Calculated properties

gas-phase reaction Ru(nacnac)2 → Ru(nacnac) + nacnac, nacnac: N,N'-dimethyl-2,4-pentanediiminato
functional: PBE0-D3(BJ)
remark: a ground state's spin is unsure
closest Ru···N distance to the leaving ligand in the undissociated reactant: 1.967 Å
longest Ru-N(leaving ligand) distance in the reactant geometry: 1.982 Å
total Wiberg-Mayer bond index to the leaving ligand: 1.30
Q_Bader(L), L = leaving ligand, reactant geometry: -0.51 e
non-ZPE-corrected dissociation energy to fragments in their unrelaxed geometries: 501 kJ mol⁻¹